Task: estimate the DFT-HSE06 result for Pt(IO₃)₄ (P-1).
Answer: computed band gap Eg 3.36 eV

Q: What does r2SCAN+U give for MnCr2RuO8 (Cmmm)?
A: The Mn 3d partial density of states at the Fermi level per eV per Mn atom is 0.14, the Cr 3d partial density of states at the Fermi level per eV per Cr atom is 0.66, the Ru 4d partial density of states at the Fermi level per eV per Ru atom is 0.88 and the O 2p partial density of states at the Fermi level per eV per O atom is 0.19.